- NaLi2GaF6 (space group R3): r2SCAN (remark: without LO-TO splitting) top zone-centre optical mode 545 1/cm
- SnBeAc2O6 (space group R-3, No. 148): r2SCAN conduction-band density of states effective mass 0.44 m_e, minimum directional electron effective mass 0.43 m_e, largest principal value of the conduction-band effective mass tensor 0.45 m_e, splitting between the lowest and next conduction bands at the conduction band minimum 0.41 eV, m*_DOS,h 8.25 m_e, effective hole mass mh* along the direction of smallest mass 0.97 m_e
- InRbP2S6 (space group P312, No. 149), element: Rb: PET-OMAD, harmonic (on a structure that the potential relaxed and DFT didn't) wavenumber of the lowest-lying q = 0 optical phonon computed with an ML potential (negative for an unstable mode) 47 1/cm, highest Γ-point phonon frequency without LO-TO splitting (machine-learning potential) 555 1/cm, MLIP-predicted frequency of the softest cell-doubling mode (negative for an unstable mode) 21 1/cm, frequency of the most unstable phonon mode with a machine-learned interatomic potential (negative, or 0 if all modes are stable) 0 1/cm, phonon ω_max (MLIP) 589 1/cm, ⟨ωph⟩ (ML potential) 230 1/cm
- AgHg2AsI2 (space group I-42d): r2SCAN+rVV10 conduction-band density of states effective mass 0.10 m_e, minimum directional electron effective mass 0.10 m_e, largest principal value of the conduction-band effective mass tensor 0.11 m_e, splitting between the lowest and next conduction bands at the conduction band minimum 2.74 eV, m*_DOS,h 0.82 m_e, effective hole mass mh* along the direction of smallest mass 0.57 m_e